DFT results

We ran PBEsol on SnZnO3 (R32, No. 155) (relaxed from the R32 structure) and found that its elastic constant C13 is 111.0 GPa, its elastic constant C33 is 246.3 GPa, its elastic constant C44 is 52.99 GPa, its Poisson's ratio (Hill average) is 0.351, its longitudinal speed of sound in a polycrystal is 6.037 km/s and its transverse speed of sound in a polycrystal is 2.892 km/s.
We ran LDA on Ni3CoSiGe3 (Pm, No. 6) (remark: doubtful: it includes the strain energy of another functional's geometry) and found that its formation energy is -0.45 eV/atom.
When Tl3AsSe3 (R3m, No. 160) is calculated with PET-OMat-S (machine-learned potential), the formation energy is -0.32 eV/atom.
When orthorhombic PbBaO3 is calculated with LDA (remark: doubtful: the gap is so narrow that the bands may be inverted), the hole mass (harmonic mean over directions) is 0.709 m_e.
When HfSn3O8 (P2/m) is calculated with SevenNet-l3i5 (machine-learned potential), the formation energy is -2.12 eV/atom.
When an atomically thin sheet of NiPO3 (keeping the TiPO3 lattice) is calculated with WC, the largest spin moment on one atom is 1.546 μB.
When CuSe (P63mc) is calculated with revPBE (remark: doubtful: it includes the strain energy of another functional's geometry), the energy relative to the P63/mmc structure is 13.98 meV/atom.
We ran PBE on Pd6FeMn (Fm-3m, No. 225) (keeping the MnFeNi6 lattice) and found that its net magnetic moment is 0.44 μB/atom.
We ran PBEsol on SnGe2N4 (P21/m, No. 11) (ε_biax = -1% in the (100) plane) and found that its calculated smallest direct gap is 1.198 eV.
We ran r2SCAN on TiMo2HfO8 (P2/m, No. 10) (+1.5% [001] uniaxial strain, lateral dimensions fixed) and found that its mean distance to the nearest neighbour is 2.014 Å, its shortest distance from O to its first shell of neighbours is 1.989 Å and its longest distance from O to its first shell of neighbours is 2.111 Å.
When Ga2NaKTe4 (I422, No. 97) (uniaxial [110] strain of +2%) is calculated with r2SCAN, the volume is 31.4 Å³/atom.
When an atomically thin sheet of CrCoS2Br2 (under an in-plane biaxial strain of -1.6%) is calculated with PBEsol, the density of states within about 0.2 eV of the Fermi level is 0.211 states/eV per atom, the spin polarisation near the Fermi level is 29.66 %, the largest spin moment on one atom is 2.723 μB, the energy relative to the unstrained cell is 5.056 meV/atom and the mean in-plane stress, positive in tension is -1.982 N/m.
When InScYN3 (C2/m, No. 12) (57% unlike-species pairs, C2/m ordering) is calculated with rSCAN (remark: doubtful: it includes the strain energy of another functional's geometry), the formation energy is -1.35 eV/atom.
We ran PBEsol on GeSb2SeTe3 (Imm2, No. 44) and found that its lowest optical phonon at the zone centre (negative if imaginary) is -80.89 cm⁻¹.
As measured, WS2 (P63/mmc) has a Young's modulus of 302.4 GPa (monolayer). We ran PBE+D3(BJ) on rhombohedral WS2 and found that its shear modulus (Hill average) is 48.90 GPa, its Young's modulus (Hill average) is 117.6 GPa, its energy relative to the trigonal prismatic (2H) structure is 0.47 meV/atom and its Poisson's ratio (Hill average) is 0.203.
We ran PBEsol on GdTaO4 (P2/c) (+2% biaxial strain in the (001) plane) and found that its largest spin moment on one atom is 6.786 μB, its energy relative to the unstrained cell is 7.334 meV/atom and its mean in-plane stress, positive in tension is 4.883 GPa.
When H4FeO2Cl2 (C2/m) (+0.5% biaxial strain in the (010) plane) is calculated with PBEsol+U, the largest spin moment on one atom is 3.775 μB.
When Sn4Ni4AuAg (Pm, No. 6) (uniaxial [010] strain of -2.4%) is calculated with SevenNet-l3i5 (machine-learned potential), the volume is 17.4 Å³/atom.
When Pd2Ca (Fd-3m, No. 227) (keeping the BaPd2 lattice) is calculated with PET-OMat-S (machine-learned potential), the lowest optical phonon at the zone centre (negative if imaginary) is 65.56 cm⁻¹.
When Ta3Sn (Pm-3n) is calculated with r2SCAN (remark: doubtful: it includes the strain energy of another functional's geometry), the formation energy is -0.08 eV/atom.
We ran PBE on trirutile-type Ta2MgO6 (uniaxial [001] strain of -0.8%) and found that its hole mass (harmonic mean over directions) is 1.925 m_e.
We ran vdW-DF-cx on Pb2TiHfO6 (P4/mmm) and found that its mean electron effective mass is 0.76 m_e.
We ran PBEsol on In2GeSiO7 (Cm, No. 8) and found that its hole mass (harmonic mean over directions) is 1.944 m_e.
In the lab, InGaO3 (β-Ga2O3 type, C2/m) shows a band gap of 3.3 eV (approximate). When InGaO3 (R3c, No. 161) is calculated with HSE06@PBE, the calculated band gap is 3.30 eV.